According to r²SCAN, Au1 La2 Si2 Zn1 [P-6m2] has a lattice constant a of 4.278 Å and a lattice constant c of 8.771 Å.
At the WC level, Se substituting for Br in KSrBr3 [R-3] (16.7% Se) shows a net spin moment of the cell of 1 μB and a largest spin moment on one atom of 0.360 μB.
At the r²SCAN level, the (001) surface of V5Se2S2 [C2/m] (19.3 Å film) shows a surface energy of 0.70 J/m2.
According to OFR2, TiNbCo4Al2 [P-4m2] has a density of states within about 0.4 eV of the Fermi level of 0.826 states/eV per atom.
At the vdW-DF-cx level, a thin film exposing the (010) face of Hf3 In2 Pd1 Pt2 Zn1 (t_film ≈ 13 Å, surface ∥ parent {10-10}_hex, Cd replacing the outermost In) shows a density of states within about 0.2 eV of the Fermi level of 0.744 states/eV per atom.
At the r²SCAN level, a V_Sn^{0} center (site 1 of 2) in Ca1 Sn2 Sr1 Te4 [P2/m] (32-atom supercell, elemental reference states) shows a formation energy of 1.51 eV.
At the HSE06 level, In5 La4 Y1 (101) [P4/mmm] (11.2 Å thick) (remark: doubtful: it includes the strain energy of another functional's geometry) shows a surface energy of 1.12 J/m2.
At the LDA level, La4 P1 S2 Se1 [I-4m2] shows a density of states within about 0.4 eV of the Fermi level of 0.428 states/eV per atom.